Relaxed structures from a DFT study of these cases:
- Mo(CO)6 adsorbed on α-cristobalite SiO2(101) with 4.9 NH2 per nm²
- the reaction Mo(CO)6 → Mo(CO)5* + CO on α-cristobalite SiO2(101) with 4.9 NH2 per nm²
- the reaction Mo(CO)6 → MoC6O6(NH2)* (in which the surface's Si-N bond parts, with what it took from the surface in brackets) on α-cristobalite SiO2(101) with 4.9 NH2 per nm²

They can include metastable forms and reference structures, such as a clean host or a free molecule. Learned potentials proposed many of the starting structures, and made any amorphous part.

A slab (C6H24MoN8O62Si32), relaxed in r2SCAN+rVV10 with the first 40 atoms held:
133
Lattice="12.8567 0 0 -2.0524 12.6918 0 0 0 30" pbc="T T F"
H 7.08 2.814 6
H 3.353 5.987 6
H -0.375 9.16 6
H 8.755 12.333 6
H 1.73 0.184 6.474
H 10.859 3.357 6.474
H 7.132 6.53 6.474
H 3.405 9.703 6.474
O 5.86 1.102 7.332
O 2.133 4.275 7.332
O 11.262 7.448 7.332
O 7.535 10.621 7.332
Si 6.589 2.542 7.355
Si 2.862 5.715 7.355
Si -0.866 8.888 7.355
Si 8.264 12.061 7.355
Si 2.254 0.294 7.843
O 9.266 0.518 7.774
Si 11.383 3.467 7.843
O 5.539 3.691 7.774
Si 7.656 6.64 7.843
O 1.812 6.864 7.774
Si 3.929 9.813 7.843
O 10.942 10.037 7.774
O 0 2.816 7.898
O 9.129 5.989 7.898
O 5.402 9.162 7.898
O 1.675 12.335 7.898
Si 5.232 0.017 8.345
O 2.383 1.84 8.29
Si 1.505 3.19 8.345
O 11.512 5.013 8.29
Si 10.634 6.363 8.345
O 7.785 8.186 8.29
Si 6.907 9.536 8.345
O 4.058 11.358 8.29
O 7.806 2.577 8.414
O 4.078 5.75 8.414
O 0.351 8.923 8.414
O 9.48 12.096 8.414
Si 1.649 8.065 8.85
Si 10.776 11.239 8.849
Si 9.104 1.719 8.853
O 10.409 2.672 8.866
Si 5.377 4.894 8.851
O 6.681 5.846 8.865
O 2.953 9.02 8.866
O -0.773 12.19 8.866
O 5.265 0.643 9.831
O 1.544 3.82 9.828
O 10.673 6.99 9.828
O 6.941 10.173 9.825
O 1.447 7.494 10.347
O 10.552 10.676 10.346
O 8.902 1.154 10.353
O 5.175 4.333 10.352
Si 4.666 0.414 11.306
O 0.172 2.17 11.338
Si 0.937 3.595 11.301
O 9.285 5.346 11.336
Si 10.067 6.762 11.302
O 5.574 8.51 11.325
Si 6.344 9.933 11.299
O 1.819 11.697 11.34
O -0.087 4.795 11.636
O 9.051 7.971 11.632
O 5.314 11.127 11.649
O 3.656 1.621 11.659
Si -1.724 10.833 11.845
Si 9.47 1.318 11.86
Si 5.743 4.501 11.857
Si 2.017 7.658 11.852
O -0.251 10.179 11.924
O 10.947 0.676 11.975
O 7.214 3.853 11.98
O 3.49 7.017 11.971
O 9.575 2.869 12.309
O 5.851 6.049 12.316
O 2.132 9.216 12.287
O -1.596 12.383 12.3
O 5.86 0.427 12.395
Si 12.466 1.074 12.388
O 2.131 3.629 12.392
Si 8.733 4.252 12.396
O 11.26 6.78 12.393
Si 5.005 7.43 12.389
O 7.539 9.956 12.385
Si 1.26 10.574 12.361
Si 3.434 2.762 12.797
Si -0.284 5.918 12.797
Si 8.847 9.088 12.796
Si 5.122 12.258 12.801
O 8.483 0.519 12.865
O 4.747 3.711 12.86
O 1.018 6.884 12.861
O 10.154 10.048 12.868
N 5.197 8.109 13.944
N -0.183 1.724 13.954
N 8.948 4.91 13.955
H 5.068 9.114 14.042
N 1.412 11.194 13.955
H -0.36 2.717 14.079
H 8.746 5.896 14.099
H 0.922 12.066 14.115
N -0.513 5.175 14.313
N 8.596 8.343 14.302
N 4.876 11.52 14.32
N 3.141 2.14 14.355
H 2.177 1.876 14.537
H 11.381 5.1 14.621
H 7.633 8.232 14.594
H 3.907 11.439 14.605
H 12.297 1.208 14.736
H 4.763 7.638 14.724
H 1.181 10.549 14.7
H 3.79 1.475 14.75
H 8.656 4.368 14.754
O 3.167 5.528 14.94
O 6.663 2.406 14.965
H 0.11 5.404 15.071
H 9.202 8.539 15.081
H 5.462 11.795 15.092
C 6.127 3.104 15.69
C 3.907 5.062 15.672
O 7.319 6.639 16.592
C 6.553 5.804 16.745
Mo 5.203 4.301 17.089
C 3.872 2.776 17.456
O 3.148 1.919 17.668
C 6.452 3.55 18.524
C 4.283 5.461 18.506
O 7.151 3.133 19.327
O 3.77 6.106 19.297

A slab (C6H24MoN8O62Si32), relaxed in r2SCAN+rVV10 with the first 40 atoms held:
133
Lattice="12.8567 0 0 -2.0524 12.6918 0 0 0 30" pbc="T T F"
H 7.08 2.814 6
H 3.353 5.987 6
H -0.375 9.16 6
H 8.755 12.333 6
H 1.73 0.184 6.474
H 10.859 3.357 6.474
H 7.132 6.53 6.474
H 3.405 9.703 6.474
O 5.86 1.102 7.332
O 2.133 4.275 7.332
O 11.262 7.448 7.332
O 7.535 10.621 7.332
Si 6.589 2.542 7.355
Si 2.862 5.715 7.355
Si -0.866 8.888 7.355
Si 8.264 12.061 7.355
Si 2.254 0.294 7.843
O 9.266 0.518 7.774
Si 11.383 3.467 7.843
O 5.539 3.691 7.774
Si 7.656 6.64 7.843
O 1.812 6.864 7.774
Si 3.929 9.813 7.843
O 10.942 10.037 7.774
O 0 2.816 7.898
O 9.129 5.989 7.898
O 5.402 9.162 7.898
O 1.675 12.335 7.898
Si 5.232 0.017 8.345
O 2.383 1.84 8.29
Si 1.505 3.19 8.345
O 11.512 5.013 8.29
Si 10.634 6.363 8.345
O 7.785 8.186 8.29
Si 6.907 9.536 8.345
O 4.058 11.358 8.29
O 7.806 2.577 8.414
O 4.078 5.75 8.414
O 0.351 8.923 8.414
O 9.48 12.096 8.414
Si 1.647 8.066 8.849
Si 9.104 1.721 8.851
O 10.409 2.673 8.865
Si 5.376 4.892 8.85
O 6.68 5.847 8.866
O 2.954 9.016 8.866
Si 10.779 11.238 8.852
O -0.773 12.192 8.866
O 5.27 0.646 9.828
O 1.544 3.817 9.828
O 10.668 7 9.825
O 6.941 10.163 9.83
O 5.173 4.321 10.347
O 1.421 7.503 10.346
O 8.903 1.161 10.352
O 10.58 10.673 10.353
Si 4.666 0.419 11.302
O 0.16 2.169 11.334
Si 0.939 3.587 11.301
O 9.306 5.331 11.325
Si 10.071 6.757 11.299
O 5.551 8.518 11.335
Si 6.342 9.93 11.305
O 1.851 11.685 11.341
O 3.639 1.617 11.638
O -0.079 4.793 11.633
O 9.039 7.947 11.651
O 5.328 11.134 11.659
Si 2.004 7.657 11.845
Si 9.472 1.326 11.857
Si 5.744 4.482 11.852
O 3.477 7.003 11.921
Si -1.71 10.835 11.861
O 10.943 0.681 11.979
O 7.217 3.842 11.969
O -0.233 10.195 11.98
O 9.576 2.872 12.321
O 5.857 6.039 12.29
O 2.131 9.206 12.304
O -1.607 12.385 12.312
O 5.861 0.455 12.392
Si 12.463 1.078 12.395
O 2.134 3.607 12.391
Si 8.731 4.255 12.39
O 11.267 6.781 12.385
Si 4.988 7.4 12.359
O 7.535 9.944 12.394
Si 1.287 10.59 12.393
Si 3.443 2.742 12.797
Si -0.283 5.911 12.796
Si 8.849 9.081 12.801
Si 5.11 12.277 12.796
O 8.478 0.531 12.858
O 4.747 3.704 12.862
O 1.026 6.87 12.867
O 10.159 10.031 12.863
N 8.919 4.938 13.945
N 5.139 8.027 13.95
N -0.177 1.737 13.954
H 8.801 5.944 14.036
N 1.501 11.24 13.958
H -0.381 2.722 14.099
H 4.672 8.914 14.096
H 1.323 12.234 14.082
N 3.21 1.999 14.313
N -0.534 5.168 14.303
N 8.603 8.346 14.321
N 4.816 11.655 14.354
H 3.854 11.389 14.537
H 2.246 1.92 14.612
H 11.361 5.057 14.598
H 7.634 8.258 14.604
H 8.466 4.476 14.72
H 4.882 7.397 14.698
H 1.124 10.726 14.741
H 12.395 1.193 14.754
H 5.47 11.001 14.758
O 8.376 11.9 14.92
O 6.928 2.359 14.965
H 3.823 2.241 15.075
H 0.075 5.363 15.08
H 9.187 8.623 15.094
C 7.668 1.871 15.682
C 7.836 12.587 15.653
O 11.073 3.431 16.616
C 10.314 2.586 16.75
Mo 8.97 1.074 17.075
C 5.574 12.253 17.438
O 4.837 11.409 17.66
C 10.229 0.289 18.483
C 8.078 2.202 18.531
O 8.879 12.543 19.271
O 7.584 2.826 19.351

A slab (C6H24MoN8O62Si32), relaxed in r2SCAN+rVV10 with the first 40 atoms held:
133
Lattice="12.8567 0 0 -2.0524 12.6918 0 0 0 30" pbc="T T F"
H 7.08 2.814 6
H 3.353 5.987 6
H -0.375 9.16 6
H 8.755 12.333 6
H 1.73 0.184 6.474
H 10.859 3.357 6.474
H 7.132 6.53 6.474
H 3.405 9.703 6.474
O 5.86 1.102 7.332
O 2.133 4.275 7.332
O 11.262 7.448 7.332
O 7.535 10.621 7.332
Si 6.589 2.542 7.355
Si 2.862 5.715 7.355
Si -0.866 8.888 7.355
Si 8.264 12.061 7.355
Si 2.254 0.294 7.843
O 9.266 0.518 7.774
Si 11.383 3.467 7.843
O 5.539 3.691 7.774
Si 7.656 6.64 7.843
O 1.812 6.864 7.774
Si 3.929 9.813 7.843
O 10.942 10.037 7.774
O 0 2.816 7.898
O 9.129 5.989 7.898
O 5.402 9.162 7.898
O 1.675 12.335 7.898
Si 5.232 0.017 8.345
O 2.383 1.84 8.29
Si 1.505 3.19 8.345
O 11.512 5.013 8.29
Si 10.634 6.363 8.345
O 7.785 8.186 8.29
Si 6.907 9.536 8.345
O 4.058 11.358 8.29
O 7.806 2.577 8.414
O 4.078 5.75 8.414
O 0.351 8.923 8.414
O 9.48 12.096 8.414
Si 9.1 1.719 8.848
Si 5.377 4.894 8.85
O 10.411 2.667 8.867
O 6.682 5.845 8.865
Si 1.649 8.064 8.853
O 2.952 9.019 8.865
Si 10.778 11.239 8.855
O -0.774 12.193 8.865
O 5.282 0.64 9.828
O 1.55 3.809 9.837
O 10.675 6.998 9.824
O 6.937 10.179 9.822
O 8.854 1.154 10.339
O 1.449 7.487 10.35
O 5.174 4.332 10.352
O 10.579 10.691 10.362
Si 4.704 0.38 11.303
Si 0.96 3.575 11.315
O 9.336 5.308 11.319
Si 10.082 6.743 11.298
O 5.572 8.499 11.3
Si 6.343 9.92 11.296
O 1.854 11.669 11.337
O 0.223 2.138 11.36
O 3.671 1.583 11.643
O -0.076 4.753 11.674
O 9.044 7.926 11.651
O 5.305 11.098 11.671
Si 9.456 1.295 11.83
Si 5.771 4.512 11.846
O 10.938 0.651 11.852
O 7.235 3.856 11.947
Si 2.027 7.64 11.855
Si -1.716 10.83 11.874
O 3.504 7.004 11.963
O -0.234 10.206 11.976
O 9.58 2.837 12.303
O 5.875 6.054 12.304
O 2.126 9.192 12.302
O 5.892 0.426 12.39
Si 12.419 1.055 12.361
O 2.169 3.608 12.403
Si 8.755 4.233 12.386
O 11.288 6.777 12.374
Si 5.017 7.43 12.385
O 7.55 9.937 12.37
Si 1.292 10.573 12.393
O -1.628 12.378 12.362
Si 3.494 2.75 12.729
Si -0.276 5.904 12.81
Si 8.845 9.061 12.8
Si 5.137 12.237 12.821
O 8.52 0.47 12.855
O 4.767 3.72 12.853
O 1.044 6.842 12.866
O 10.157 10.015 12.867
N 12.42 1.751 13.939
N 8.971 4.905 13.938
N 5.224 8.106 13.93
H 12.163 2.739 13.956
N 1.522 11.21 13.957
O 3.281 1.949 14.147
H 8.795 5.9 14.054
H 5.045 9.098 14.058
H 1.231 12.162 14.136
N -0.546 5.181 14.33
N 8.592 8.33 14.316
N 4.89 11.533 14.348
H 11.832 1.266 14.608
H 11.336 5.129 14.607
H 7.618 8.22 14.58
H 3.924 11.435 14.638
O 7.141 2.423 14.718
H 8.593 4.394 14.723
H 4.907 7.582 14.732
H 1.32 10.631 14.759
H 1.09 2.073 15.036
H 0.044 5.445 15.104
H 9.156 8.615 15.1
H 5.477 11.809 15.12
C 3.1 2.319 15.429
C 6.227 2.508 15.407
N 1.821 2.307 15.733
O 4.437 5.752 15.995
C 4.58 4.663 16.33
H 1.55 2.523 16.678
Mo 4.77 2.694 16.822
C 4.79 0.662 17.023
O 2.714 12.206 17.05
C 6.283 2.999 18.135
C 3.463 2.901 18.37
O 7.144 3.17 18.876
O 2.741 3.018 19.257

A slab (C6H24MoN8O62Si32), relaxed in r2SCAN+rVV10 with the first 40 atoms held:
133
Lattice="12.8567 0 0 -2.0524 12.6918 0 0 0 30" pbc="T T F"
H 7.08 2.814 6
H 3.353 5.987 6
H -0.375 9.16 6
H 8.755 12.333 6
H 1.73 0.184 6.474
H 10.859 3.357 6.474
H 7.132 6.53 6.474
H 3.405 9.703 6.474
O 5.86 1.102 7.332
O 2.133 4.275 7.332
O 11.262 7.448 7.332
O 7.535 10.621 7.332
Si 6.589 2.542 7.355
Si 2.862 5.715 7.355
Si -0.866 8.888 7.355
Si 8.264 12.061 7.355
Si 2.254 0.294 7.843
O 9.266 0.518 7.774
Si 11.383 3.467 7.843
O 5.539 3.691 7.774
Si 7.656 6.64 7.843
O 1.812 6.864 7.774
Si 3.929 9.813 7.843
O 10.942 10.037 7.774
O 0 2.816 7.898
O 9.129 5.989 7.898
O 5.402 9.162 7.898
O 1.675 12.335 7.898
Si 5.232 0.017 8.345
O 2.383 1.84 8.29
Si 1.505 3.19 8.345
O 11.512 5.013 8.29
Si 10.634 6.363 8.345
O 7.785 8.186 8.29
Si 6.907 9.536 8.345
O 4.058 11.358 8.29
O 7.806 2.577 8.414
O 4.078 5.75 8.414
O 0.351 8.923 8.414
O 9.48 12.096 8.414
Si 9.102 1.72 8.849
O 10.409 2.67 8.867
Si 5.376 4.892 8.852
O 6.681 5.845 8.866
Si 1.65 8.067 8.851
O 2.954 9.019 8.865
Si 10.778 11.238 8.85
O -0.775 12.193 8.866
O 5.267 0.654 9.825
O 1.537 3.817 9.83
O 10.673 6.994 9.828
O 6.947 10.163 9.828
O 8.877 1.157 10.346
O 10.576 10.667 10.347
O 5.174 4.326 10.352
O 1.449 7.506 10.352
Si 4.67 0.411 11.299
O 0.148 2.174 11.338
Si 0.94 3.585 11.306
O 9.304 5.34 11.336
Si 10.067 6.766 11.301
O 5.561 8.517 11.335
Si 6.342 9.934 11.301
O 1.851 11.679 11.324
O 9.041 7.964 11.638
O 5.325 11.142 11.631
O 3.638 1.603 11.651
O -0.073 4.788 11.663
Si 9.459 1.312 11.846
O 10.932 0.659 11.923
Si 5.744 4.489 11.859
Si 2.017 7.672 11.858
Si -1.71 10.829 11.852
O 7.22 3.847 11.972
O 3.488 7.026 11.98
O -0.236 10.189 11.969
O 9.586 2.862 12.302
O 5.848 6.039 12.308
O 2.122 9.219 12.32
O -1.597 12.386 12.29
O 5.866 0.436 12.384
Si 12.443 1.055 12.361
O 2.135 3.599 12.393
Si 8.739 4.245 12.387
O 11.262 6.8 12.391
Si 5.008 7.423 12.395
O 7.535 9.953 12.392
Si 1.278 10.602 12.389
Si 3.448 2.736 12.801
Si -0.293 5.933 12.799
Si 8.846 9.088 12.798
Si 5.12 12.258 12.796
O 8.48 0.526 12.868
O 4.758 3.688 12.864
O 1.022 6.879 12.859
O 10.149 10.052 12.861
N 1.467 11.286 13.943
N -0.262 1.68 13.952
N 8.945 4.897 13.951
N 5.226 8.079 13.955
H 1.349 12.292 14.035
H 12.12 2.562 14.103
H 8.767 5.891 14.075
H 5.022 9.064 14.101
N 3.202 2.001 14.321
N 8.615 8.346 14.314
N 4.87 11.513 14.301
N -0.588 5.317 14.359
H 11.305 5.054 14.543
H 2.232 1.913 14.602
H 7.651 8.267 14.616
H 3.907 11.401 14.594
H 12.347 1.046 14.7
H 8.568 4.383 14.734
H 1.018 10.824 14.721
H 0.064 4.661 14.764
H 4.939 7.533 14.754
O -0.525 8.72 14.938
O 2.959 5.563 14.967
H 3.782 2.285 15.094
H 9.232 8.583 15.074
H 5.477 11.707 15.08
C 2.418 6.259 15.692
C 0.212 8.242 15.665
O 3.623 9.8 16.604
C 2.857 8.963 16.745
Mo 1.496 7.469 17.085
C 0.132 5.98 17.472
O -0.621 5.155 17.709
C 2.73 6.713 18.532
C 0.592 8.653 18.488
O 3.416 6.296 19.345
O 0.091 9.319 19.271

A slab (C6H24MoN8O62Si32), relaxed in r2SCAN+rVV10 with the first 40 atoms held:
133
Lattice="12.8567 0 0 -2.0524 12.6918 0 0 0 30" pbc="T T F"
H 7.08 2.814 6
H 3.353 5.987 6
H -0.375 9.16 6
H 8.755 12.333 6
H 1.73 0.184 6.474
H 10.859 3.357 6.474
H 7.132 6.53 6.474
H 3.405 9.703 6.474
O 5.86 1.102 7.332
O 2.133 4.275 7.332
O 11.262 7.448 7.332
O 7.535 10.621 7.332
Si 6.589 2.542 7.355
Si 2.862 5.715 7.355
Si -0.866 8.888 7.355
Si 8.264 12.061 7.355
Si 2.254 0.294 7.843
O 9.266 0.518 7.774
Si 11.383 3.467 7.843
O 5.539 3.691 7.774
Si 7.656 6.64 7.843
O 1.812 6.864 7.774
Si 3.929 9.813 7.843
O 10.942 10.037 7.774
O 0 2.816 7.898
O 9.129 5.989 7.898
O 5.402 9.162 7.898
O 1.675 12.335 7.898
Si 5.232 0.017 8.345
O 2.383 1.84 8.29
Si 1.505 3.19 8.345
O 11.512 5.013 8.29
Si 10.634 6.363 8.345
O 7.785 8.186 8.29
Si 6.907 9.536 8.345
O 4.058 11.358 8.29
O 7.806 2.577 8.414
O 4.078 5.75 8.414
O 0.351 8.923 8.414
O 9.48 12.096 8.414
Si 9.103 1.72 8.854
O 10.409 2.672 8.866
Si 5.376 4.893 8.851
O 6.681 5.846 8.866
Si 1.648 8.066 8.851
O 2.954 9.018 8.865
Si 10.778 11.239 8.852
O -0.774 12.192 8.866
O 5.264 0.653 9.825
O 1.54 3.818 9.827
O 10.663 6.999 9.825
O 6.954 10.168 9.824
O 8.899 1.167 10.36
O 5.168 4.328 10.35
O 1.44 7.503 10.351
O 10.572 10.676 10.353
Si 4.653 0.426 11.295
O 0.14 2.185 11.337
Si 0.929 3.598 11.299
O 9.303 5.334 11.333
Si 10.062 6.763 11.299
O 5.55 8.53 11.324
Si 6.339 9.942 11.291
O 1.821 11.701 11.327
O 3.638 1.631 11.638
O -0.084 4.812 11.625
O 9.028 7.955 11.645
O 5.323 11.155 11.606
Si 9.454 1.33 11.872
Si 5.73 4.503 11.857
Si 2.004 7.675 11.858
Si -1.725 10.843 11.861
O 10.928 0.692 12.002
O 7.202 3.858 11.981
O 3.477 7.029 11.975
O -0.249 10.204 11.986
O 9.549 2.875 12.343
O 5.844 6.057 12.293
O 2.116 9.229 12.298
O -1.621 12.395 12.308
O 5.849 0.439 12.383
Si 12.453 1.089 12.398
O 2.121 3.615 12.389
Si 8.716 4.267 12.4
O 11.257 6.793 12.386
Si 4.996 7.435 12.381
O 7.527 9.96 12.385
Si 1.271 10.608 12.388
Si 3.435 2.755 12.795
Si -0.29 5.927 12.791
Si 8.834 9.089 12.795
Si 5.101 12.258 12.776
O 8.462 0.522 12.874
O 4.733 3.722 12.867
O 1.013 6.89 12.871
O 10.143 10.042 12.864
N 5.206 8.093 13.944
N 1.487 11.269 13.949
N -0.17 1.746 13.956
N 8.902 4.956 13.953
H 8.805 5.967 14.031
H -0.369 2.732 14.105
H 4.979 9.078 14.059
H 1.296 12.26 14.073
N 3.2 2.011 14.312
N -0.541 5.171 14.295
N 8.588 8.346 14.311
N 4.822 11.498 14.273
H 2.23 1.927 14.598
H 11.35 5.069 14.584
H 7.614 8.238 14.573
H 3.859 11.426 14.58
H 8.408 4.52 14.718
H 4.844 7.567 14.726
H 1.128 10.748 14.736
H 12.418 1.2 14.761
O 8.454 11.898 14.94
O 6.979 2.364 14.975
H 5.477 11.558 15.032
H 3.79 2.288 15.081
H 0.058 5.386 15.075
H 9.145 8.654 15.093
C 7.723 1.877 15.688
C 7.9 12.578 15.669
O 11.139 3.429 16.604
C 10.381 2.585 16.731
Mo 9.027 1.08 17.08
C 5.611 12.304 17.521
O 4.847 11.497 17.79
C 10.29 0.307 18.493
C 8.169 2.259 18.516
O 7.701 2.918 19.323
O 8.942 12.571 19.284

A slab (C6H24MoN8O62Si32), relaxed in r2SCAN+rVV10 with the first 40 atoms held:
133
Lattice="12.8567 0 0 -2.0524 12.6918 0 0 0 30" pbc="T T F"
H 7.08 2.814 6
H 3.353 5.987 6
H -0.375 9.16 6
H 8.755 12.333 6
H 1.73 0.184 6.474
H 10.859 3.357 6.474
H 7.132 6.53 6.474
H 3.405 9.703 6.474
O 5.86 1.102 7.332
O 2.133 4.275 7.332
O 11.262 7.448 7.332
O 7.535 10.621 7.332
Si 6.589 2.542 7.355
Si 2.862 5.715 7.355
Si -0.866 8.888 7.355
Si 8.264 12.061 7.355
Si 2.254 0.294 7.843
O 9.266 0.518 7.774
Si 11.383 3.467 7.843
O 5.539 3.691 7.774
Si 7.656 6.64 7.843
O 1.812 6.864 7.774
Si 3.929 9.813 7.843
O 10.942 10.037 7.774
O 0 2.816 7.898
O 9.129 5.989 7.898
O 5.402 9.162 7.898
O 1.675 12.335 7.898
Si 5.232 0.017 8.345
O 2.383 1.84 8.29
Si 1.505 3.19 8.345
O 11.512 5.013 8.29
Si 10.634 6.363 8.345
O 7.785 8.186 8.29
Si 6.907 9.536 8.345
O 4.058 11.358 8.29
O 7.806 2.577 8.414
O 4.078 5.75 8.414
O 0.351 8.923 8.414
O 9.48 12.096 8.414
Si 9.1 1.719 8.848
O 10.411 2.667 8.867
Si 5.377 4.894 8.85
O 6.682 5.845 8.865
Si 1.649 8.064 8.854
O 2.952 9.02 8.865
Si 10.778 11.239 8.855
O -0.774 12.193 8.865
O 5.282 0.641 9.828
O 1.548 3.809 9.836
O 10.675 6.998 9.824
O 6.937 10.181 9.821
O 8.855 1.154 10.339
O 5.174 4.334 10.354
O 1.45 7.487 10.35
O 10.578 10.691 10.362
Si 4.703 0.384 11.303
Si 0.961 3.58 11.316
O 9.339 5.309 11.321
Si 10.083 6.745 11.299
O 5.575 8.497 11.296
Si 6.343 9.92 11.295
O 1.851 11.674 11.34
O 0.228 2.142 11.372
O 3.673 1.59 11.64
O -0.075 4.758 11.671
O 9.045 7.928 11.651
O 5.302 11.096 11.671
Si 9.457 1.296 11.831
Si 5.771 4.515 11.848
O 10.94 0.654 11.855
O 7.236 3.859 11.948
Si 2.028 7.643 11.856
Si -1.717 10.831 11.874
O 3.504 7.006 11.965
O -0.235 10.206 11.976
O 9.579 2.838 12.304
O 5.874 6.056 12.308
O 2.127 9.195 12.299
O 5.893 0.429 12.388
Si 12.42 1.056 12.367
O 2.174 3.62 12.398
Si 8.756 4.235 12.388
O 11.289 6.78 12.375
Si 5.018 7.433 12.385
O 7.549 9.938 12.369
Si 1.291 10.575 12.393
O -1.627 12.379 12.361
Si 3.494 2.755 12.726
Si -0.275 5.907 12.81
Si 8.844 9.062 12.799
Si 5.137 12.237 12.82
O 8.521 0.467 12.854
O 4.771 3.719 12.857
O 1.043 6.847 12.867
O 10.156 10.016 12.867
N 12.418 1.743 13.95
N 8.972 4.906 13.939
N 5.225 8.119 13.926
H 12.196 2.74 13.97
H 5.056 9.114 14.046
N 1.52 11.208 13.96
O 3.26 1.948 14.137
H 8.797 5.902 14.055
H 1.221 12.158 14.139
N -0.542 5.179 14.328
N 8.59 8.331 14.315
N 4.889 11.534 14.347
H 11.801 1.276 14.604
H 11.339 5.12 14.602
H 7.617 8.222 14.579
H 3.921 11.431 14.631
O 7.164 2.415 14.715
H 8.595 4.396 14.724
H 4.893 7.604 14.728
H 1.312 10.626 14.758
H 1.09 1.978 15.073
H 0.043 5.446 15.104
H 9.155 8.614 15.1
H 5.466 11.822 15.122
C 3.097 2.286 15.429
C 6.238 2.508 15.388
N 1.828 2.207 15.764
O 4.354 5.736 15.86
C 4.538 4.665 16.233
H 1.572 2.395 16.719
Mo 4.776 2.722 16.794
C 4.805 0.697 17.062
O 2.725 12.243 17.121
C 6.298 3.089 18.08
C 3.516 2.988 18.371
O 7.162 3.299 18.807
O 2.848 3.151 19.292

A slab (H24N8O56Si32), relaxed in r2SCAN+rVV10 with the first 40 atoms held:
120
Lattice="12.8567 0 0 -2.0524 12.6918 0 0 0 30" pbc="T T F"
H 7.08 2.814 6
H 3.353 5.987 6
H -0.375 9.16 6
H 8.755 12.333 6
H 1.73 0.184 6.474
H 10.859 3.357 6.474
H 7.132 6.53 6.474
H 3.405 9.703 6.474
O 5.86 1.102 7.332
O 2.133 4.275 7.332
O 11.262 7.448 7.332
O 7.535 10.621 7.332
Si 6.589 2.542 7.355
Si 2.862 5.715 7.355
Si -0.866 8.888 7.355
Si 8.264 12.061 7.355
Si 2.254 0.294 7.843
O 9.266 0.518 7.774
Si 11.383 3.467 7.843
O 5.539 3.691 7.774
Si 7.656 6.64 7.843
O 1.812 6.864 7.774
Si 3.929 9.813 7.843
O 10.942 10.037 7.774
O 0 2.816 7.898
O 9.129 5.989 7.898
O 5.402 9.162 7.898
O 1.675 12.335 7.898
Si 5.232 0.017 8.345
O 2.383 1.84 8.29
Si 1.505 3.19 8.345
O 11.512 5.013 8.29
Si 10.634 6.363 8.345
O 7.785 8.186 8.29
Si 6.907 9.536 8.345
O 4.058 11.358 8.29
O 7.806 2.577 8.414
O 4.078 5.75 8.414
O 0.351 8.923 8.414
O 9.48 12.096 8.414
Si 9.103 1.719 8.852
O 10.408 2.672 8.866
Si 5.376 4.892 8.852
O 6.681 5.846 8.866
Si 1.649 8.065 8.852
O 2.954 9.019 8.866
Si 10.778 11.238 8.852
O -0.774 12.192 8.866
O 5.265 0.653 9.824
O 1.54 3.827 9.824
O 10.668 7 9.824
O 6.942 10.173 9.824
O 8.9 1.154 10.353
O 5.173 4.327 10.352
O 1.445 7.501 10.353
O 10.573 10.674 10.353
Si 4.663 0.424 11.298
O 0.159 2.178 11.328
Si 0.936 3.597 11.296
O 9.289 5.351 11.329
Si 10.065 6.77 11.297
O 5.56 8.524 11.328
Si 6.338 9.943 11.296
O 1.833 11.697 11.33
O 3.64 1.624 11.642
O -0.087 4.798 11.637
O 9.042 7.97 11.641
O 5.315 11.144 11.638
Si 9.465 1.325 11.859
Si 5.737 4.499 11.859
Si 2.009 7.671 11.86
Si -1.718 10.845 11.859
O 10.938 0.682 11.982
O 7.211 3.856 11.983
O 3.483 7.029 11.983
O -0.245 10.201 11.981
O 9.574 2.878 12.3
O 5.846 6.052 12.299
O 2.118 9.224 12.302
O -1.608 12.397 12.301
O 5.862 0.447 12.382
Si 12.458 1.087 12.387
O 2.134 3.621 12.38
Si 8.732 4.259 12.387
O 11.264 6.793 12.381
Si 5.004 7.433 12.387
O 7.536 9.966 12.38
Si 1.275 10.605 12.388
Si 3.439 2.753 12.794
Si -0.288 5.922 12.792
Si 8.841 9.097 12.794
Si 5.115 12.269 12.793
O 8.473 0.536 12.871
O 4.745 3.711 12.871
O 1.018 6.881 12.871
O 10.147 10.056 12.871
N -0.184 1.747 13.948
N 8.948 4.918 13.949
N 5.22 8.093 13.947
N 1.487 11.265 13.949
H -0.371 2.739 14.072
H 8.762 5.91 14.072
H 5.032 9.085 14.071
H 1.299 12.256 14.072
N 3.186 2.014 14.31
N -0.54 5.175 14.305
N 8.587 8.355 14.309
N 4.863 11.523 14.307
H 2.212 1.913 14.576
H 11.341 5.079 14.57
H 7.612 8.254 14.57
H 3.889 11.427 14.574
H 12.311 1.228 14.735
H 8.583 4.4 14.735
H 4.856 7.574 14.734
H 1.119 10.747 14.734
H 3.756 2.297 15.091
H 0.027 5.462 15.087
H 9.15 8.647 15.092
H 5.435 11.803 15.087
